formula  case  method  remark  result
gas-phase reaction Mg(EtCp)2 + HF → Mg(EtCp)F + EtCpH  -  r2SCAN-D4//PBE0-D3(BJ)  not checked against measurements  heat of reaction at 298 K (ΔH, negative if exothermic) -27.4 kJ mol⁻¹
the gas-phase reaction SbH2Me → SbH + CH4  -  ωB97M(2)//PBE0-D3(BJ)  not checked against measurements  heat of reaction at 298 K (ΔH, negative if exothermic) 63.0 kJ mol⁻¹
gas-phase reaction Ga(OEt)3 + H2S → Ga(OEt)2(SH) + EtOH  -  PBE0-D3(BJ)  not checked against measurements  heat of reaction at 298 K (ΔH, negative if exothermic) -39.8 kJ mol⁻¹; molar reaction entropy Δ_rS_m at 298 K and 1 bar 30 J/(mol K)
gas-phase reaction Ru(EtCp)(dmpd) + C6H5OH → Ru(OC6H5)(dmpd) + EtCpH  second reactant: a molecular model of a phenolic hydroxyl; surface modeled: an oxidised carbon mask, or a resist; EtCpH: 1-ethylcyclopentadiene, dmpd: 2,4-dimethylpentadienyl  r2SCAN-D4//ωB97X-D3(BJ)  not checked against measurements  heat of reaction ΔH at 298 K 177.1 kJ mol⁻¹
gas-phase reaction Ru(Me-amd)2(CO)2 → Ru(Me-amd)(CH3)(CO)2 + CH3NCNCH3  Me-amd: N,N'-dimethylacetamidinate  ωB97M-V//PBE0-D3(BJ)  not checked against measurements  ΔH$_{rxn}$ at 298 K 210.5 kJ mol⁻¹
gas-phase reaction Mg(OEt)2 + NH3 → Mg(NH2)(OEt) + EtOH  -  CCSD(T)//PBE0-D3(BJ)  not checked against measurements  heat of reaction at 298 K (ΔH, negative if exothermic) 61.3 kJ mol⁻¹
gas-phase reaction SiI3N(C(CH3)(NCH(CH3)2))(CH(CH3)2) → SiI2N(C(CH3)(NCH(CH3)2))(CH(CH3)2) + I  -  rev-vdW-DF2//PBE0-D3(BJ)  -  ΔH$_{rxn}$ at 298 K 229.4 kJ mol⁻¹
gas-phase reaction TiEt4 → TiHEt3 + C2H4  -  r2SCAN-D4//PBE0-D3(BJ)  not checked against measurements  heat of reaction at 298 K (ΔH, negative if exothermic) 141.7 kJ mol⁻¹